Simulation summary

compound & symmetry & system & method & remark & isotropic ¹⁷⁷Hf hyperfine coupling a [MHz] & axial ¹⁷⁷Hf hyperfine coupling b (A∥ = a + 2b) [MHz] \\
\hline
polar orthorhombic hafnium oxide & Pca2$_{1}$ & N replacing O ($\mathrm{N_{O}}$), charge 0, spin 1/2, on the O site with 3 Hf at a mean 2.10 Å, about C1 symmetry, nucleus: Hf with 6 O at 2.04 to 2.23 Å and 1 N at 2.18 Å, 2.18 Å from the atom with the most spin & PBEsol on HSE06 geometries & the electron may be partly the host's own; the isotropic part lacks core polarization & -14.6 & -0.55 \\